First-principles data

formula, symmetry, case, theory, remark, result
WAl₄, Cm, +1% uniaxial strain along [001], PET-OMAD-S (machine-learned potential), -, volume 15.9 Å³/atom
Y₂GaInN₄, R3m, -, rVV10, -, calculated smallest direct gap 1.232 eV
V₂TaNbO₈, C222, -4.5% biaxial strain in the (001) plane, DFT (PBE), -, volume 11.9 Å³/atom
Sc₂Hf₂O₅Se₂, I4/mmm, at 4 GPa, DFT (PBEsol), -, volume 15.3 Å³/atom
ZrHf₃Si₄, Pmm2, at 9 GPa, DFT (PBE), -, density of states within about 0.2 eV of the Fermi level 0.410 states/eV per atom
Cu4V3SbO8, C2/m, -, PBE+U, -, largest spin moment on one atom 1.940 μB
AlB₆N₇, Fmm2, -, SevenNet-l3i5+D3(BJ) (machine-learned potential), without LO-TO splitting, top optical phonon 1376 cm-1
CdZnSSe, P3m1, +1.2% uniaxial strain along [0001], PET-OMAD-S (machine-learned potential), -, lowest optical phonon at the zone centre (negative if imaginary) 46.92 cm⁻¹
Ba2ZrTiO6, P4mm, -2% uniaxial strain along [100], rigid-ion Morse (force field), doubtful; without LO-TO splitting, top optical phonon 827 cm-1
InAl₂N₃, P3m1, +1% uniaxial strain along [11-20], DFT (PBE), -, "energy relative to the unstrained cell 0.843 meV/atom; uniaxial stress, positive in tension 2.206 GPa"
Ge₂Sn₃Si₃, R3m, -, DFT (PBEsol), -, volume 25.9 Å³/atom
GaAlSb₂, R3m, -, DFT (PBE), -, bulk modulus 47 GPa
Nb₂Ta₂CN₃, Cmmm, -, PET-MAD-S 1.6 (machine-learned potential), -, energy of formation -1.07 eV/atom
face-centered cubic W, -, -, PW91, doubtful: the cell is unstable against strain in DFT, elastic constant C11 83.82 GPa; elastic constant C12 402.7 GPa; elastic constant C44 -134.6 GPa
Ba₂HfZrO₆, P4/mmm, at 1.5 GPa, HSE06@PBE, -, calculated smallest direct gap 5.406 eV
Nb2WMoS8, P-6m2, +1% uniaxial strain along [11-20], r2SCAN+rVV10, -, calculated band gap 0.00 eV